We ran r2SCAN + T-matrix and Boltzmann transport on a Sr<sub>Si</sub> center in zinc blende Ge<sub>0.5</sub>Si<sub>0.5</sub> [F-43m] (ordered structural model, charge-neutral, strontium displaced from the lattice site on relaxation, like an interstitial with an adjacent vacancy) (remark: this method missed its lab check; rough, as its electronic state depends on the k-points; the real, disordered material conducts heat much less well; rough, as an atom is too loosely held to be harmonic; sensitive to a small gap between the defect's levels) and found that its n<sub>defect</sub> for a 10% reduction in κ<sub>L</sub> at room temperature is 1.1e+18 cm⁻³ and its n<sub>defect</sub> for a 50% reduction in κ<sub>L</sub> at room temperature is 1.5e+19 cm⁻³. We ran PBEsol (partly with r2SCAN force constants) + T-matrix and Boltzmann transport on La on Zn's site in ZnInGaO4 [R3m] (ordered model, charge +1, no free-carrier scattering, averaged over directions) (remark: the same calculation in r2SCAN missed its lab check on dopants that give free carriers; the defect's scattering is probably a little low; the real, disordered material conducts heat much less well) and found that its n<sub>defect</sub> for a 50% reduction in κ<sub>L</sub> at room temperature is 1.8e+20 cm⁻³. When a Sb<sub>Se</sub> center in zinc blende ZnSe [F-43m] (defect charge -1, carrier-phonon scattering not included) is calculated with HSE06 (partly with r2SCAN force constants) + T-matrix and Boltzmann transport (remark: the same calculation in r2SCAN missed its lab check on dopants that give free carriers; the defect's scattering is probably a little low; the change in the bonds probably reaches beyond the atoms calculated), the n<sub>defect</sub> for a 10% reduction in κ<sub>L</sub> at room temperature is 6e+19 cm⁻³. We ran HSE06 (partly with r2SCAN force constants) + T-matrix and Boltzmann transport on a Mg<sub>C</sub> center in C [Fd-3m] (neutral charge state, spin magnetic moment 2 μ<sub>B</sub>) (remark: the same calculation in r2SCAN missed its lab check; leaves out scattering by the defect's spin or reorientation; rough, as its spin state depends on the k-points; rough, as a distortion around the defect is nearly unstable) and found that its n<sub>defect</sub> for a 10% reduction in κ<sub>L</sub> at room temperature is 4.4e+17 cm⁻³ and its n<sub>defect</sub> for a 50% reduction in κ<sub>L</sub> at room temperature is 7.5e+18 cm⁻³. When a Fe<sub>i</sub> center in wurtzite GaN (q = +1, 3 unpaired e⁻, directional avg., excl. free-carrier scattering) is calculated with HSE06 (partly with r2SCAN force constants) + T-matrix and Boltzmann transport (remark: the same calculation in r2SCAN missed its lab check on dopants that give free carriers; the defect's scattering is probably a little low; leaves out scattering by the defect's spin or reorientation), the n<sub>defect</sub> for a 10% reduction in κ<sub>L</sub> at room temperature is 6.1e+18 cm⁻³ and the n<sub>defect</sub> for a 50% reduction in κ<sub>L</sub> at room temperature is 8.8e+19 cm⁻³. We ran r2SCAN + T-matrix and Boltzmann transport on a Mn<sub>Si</sub> center in 4H-SiC (4H, site Si_k, q = -1, 2S = 4, no phonon-carrier scattering, directional avg.) (remark: this method missed its lab check on dopants that give free carriers; the defect's scattering is probably a little low; leaves out scattering by the defect's spin or reorientation; rough, as its electronic state depends on the k-points; sensitive to a small gap between the defect's levels) and found that its n<sub>defect</sub> for a 10% reduction in κ<sub>L</sub> at room temperature is 2.6e+18 cm⁻³ and its n<sub>defect</sub> for a 50% reduction in κ<sub>L</sub> at room temperature is 4.9e+19 cm⁻³. We ran r2SCAN + T-matrix and Boltzmann transport on a B<sub>i</sub> center in zinc blende InAs (defect charge +1, carrier-phonon scattering not included) (remark: this method missed its lab check on dopants that give free carriers; the defect's scattering is probably a little low; the host's gap nearly or wholly closes in this functional) and found that its n<sub>defect</sub> for a 10% reduction in κ<sub>L</sub> at room temperature is 2.3e+18 cm⁻³ and its n<sub>defect</sub> for a 50% reduction in κ<sub>L</sub> at room temperature is 5.9e+19 cm⁻³. When a Hf<sub>Ga</sub> center in zinc blende GaAs (neutral charge state with 1 unpaired electron) is calculated with HSE06 (partly with r2SCAN force constants) + T-matrix and Boltzmann transport (remark: the same calculation in r2SCAN missed its lab check; leaves out scattering by the defect's spin or reorientation; from a small supercell, whose images affect the defect strongly; the force constants are rough), the n<sub>defect</sub> for a 10% reduction in κ<sub>L</sub> at room temperature is 4.6e+18 cm⁻³ and the n<sub>defect</sub> for a 50% reduction in κ<sub>L</sub> at room temperature is 9.2e+19 cm⁻³. When a Fe<sub>Ga</sub> center in monoclinic Ga<sub>2</sub>O<sub>3</sub> (octahedral Ga site, charge state +1, 2 unpaired electrons, no free-carrier scattering, direction-averaged) is calculated with PBEsol (partly with r2SCAN force constants) + T-matrix and Boltzmann transport (remark: the same calculation in r2SCAN missed its lab check on dopants that give free carriers; the defect's scattering is probably a little low; leaves out scattering by the defect's spin or reorientation; the change in the bonds probably reaches beyond the atoms calculated; sensitive to a small gap between the defect's levels), the n<sub>defect</sub> for a 10% reduction in κ<sub>L</sub> at room temperature is 2.1e+20 cm⁻³. When H on O's site in monoclinic ZrO2 [P21/c] (threefold O site, charge +1, no free-carrier scattering, averaged over directions) is calculated with HSE06 (partly with r2SCAN force constants) + T-matrix and Boltzmann transport (remark: the same calculation in r2SCAN missed its lab check on dopants that give free carriers; the defect's scattering is probably a little low; the host's anharmonic force constants fit less well than usual), the n<sub>defect</sub> for a 10% reduction in κ<sub>L</sub> at room temperature is 1.9e+20 cm⁻³. When interstitial Fe in cubic BAs [F-43m] (charge +1, 3 unpaired electrons, no free-carrier scattering) is calculated with r2SCAN + T-matrix and Boltzmann transport (remark: this method missed its lab check on dopants that give free carriers; leaves out scattering by the defect's spin or reorientation; rough, as its electronic state depends on the k-points), the n<sub>defect</sub> for a 10% reduction in κ<sub>L</sub> at room temperature is 3.9e+17 cm⁻³ and the n<sub>defect</sub> for a 50% reduction in κ<sub>L</sub> at room temperature is 4.1e+18 cm⁻³. We ran PBEsol (partly with r2SCAN force constants) + T-matrix and Boltzmann transport on a P<sub>i</sub> center in zinc blende AlAs (defect charge -1, carrier-phonon scattering not included) (remark: the same calculation in r2SCAN missed its lab check on dopants that give free carriers; the defect's scattering is probably a little low; from a small supercell, whose images affect the defect strongly) and found that its n<sub>defect</sub> for a 10% reduction in κ<sub>L</sub> at room temperature is 3.1e+18 cm⁻³ and its n<sub>defect</sub> for a 50% reduction in κ<sub>L</sub> at room temperature is 4.2e+19 cm⁻³. We ran HSE06 (partly with r2SCAN force constants) + T-matrix and Boltzmann transport on a Cr<sub>Al</sub> center in zinc blende AlP [F-43m] (q = +1, 2S = 2, no scattering by free electrons or holes) (remark: the same calculation in r2SCAN missed its lab check on dopants that give free carriers; the defect's scattering is probably a little low; leaves out scattering by the defect's spin or reorientation) and found that its n<sub>defect</sub> for a 10% reduction in κ<sub>L</sub> at room temperature is 1.3e+19 cm⁻³ and its n<sub>defect</sub> for a 50% reduction in κ<sub>L</sub> at room temperature is 1.8e+20 cm⁻³.